Compound	Space group	System	Method	ΔE vs. the undeformed cell [meV per atom]	Uniaxial normal stress (compression negative) [GPa]
SnWO5	Pm, No. 6	+3.6% uniaxial strain along [001], other dimensions held	PET-OMat-S (machine-learned potential)	9.230	5.562
TiV4Mo	F-43m, No. 216	+0.8% uniaxial strain along [001]	CHGNet 0.3.0 (machine-learned potential)	0.247	0.688